{"compound": "L21 Pd2MnAl", "method": "DFT (r2SCAN)", "mass per unit volume [g/cm3]": 8.41, "ΔE vs. competing phases [meV atom⁻¹]": 17, "cohesive energy [eV per atom]": 4.47, "DOS at EF [per eV per atom]": 0.41}
{"compound": "antiperovskite Li3HSe", "method": "the Bethe-Salpeter equation (on r2SCAN's bands)", "S1 exciton binding energy (BSE) [eV]": 0.500, "first bright exciton energy above S1 [meV]": 0.000, "E(first non-dark singlet) − E(S1) [meV]": 0.000, "first bright exciton's total oscillator strength [per nm³]": 45.04, "oscillator strength of the first bright exciton along its strongest polarization direction [per nm³]": 45.0, "singlet–triplet exchange splitting of the lowest exciton [meV]": 213.6}
{"compound": "Tl3SbS4", "space_group": "P-1", "method": "r2SCAN+rVV10", "ΔHf [eV per atom]": -0.4}
{"compound": "NaHg", "space_group": "I4/mmm", "system": "wavelength: 800, thickness: 10", "method": "PBEsol, for the best-conducting or the mean polarisation", "lowest plasmon energy for the most conductive or the average polarisation [eV]": 2.09}
{"compound": "ZnAl2SnAs4", "space_group": "I-4", "system": "temperature: 300", "method": "PET-MAD, anharmonic (SCPH), static frequency at 300 K, on a structure that the potential relaxed and DFT didn't", "static ω(Γ) of the lowest optical branch at T = 300 K (SCPH, MLIP) [cm⁻¹]": 79}
{"compound": "LiAgNb2O6", "space_group": "Cc", "method": "HSE06, on the structure from r2SCAN+rVV10", "HSE06 electronic dielectric constant": 5.26}
{"compound": "PbGeTa2S4", "space_group": "P-3m1", "method": "DFT (r2SCAN)", "net magnetic moment μ [μ_B/atom]": 0.0}
{"compound": "ZrNbP", "space_group": "Pnma", "method": "DFT (r2SCAN)", "flat-surface solar absorptance [%]": 44, "plasmonic FOM (−Re ε/Im ε) at 633 nm": 0.00, "reflectance at 633 nm [%]": 55, "633 nm reflectivity contrast between light polarizations [points]": 3, "second-largest principal plasma energy ħω_p as a fraction of the largest": 0.99}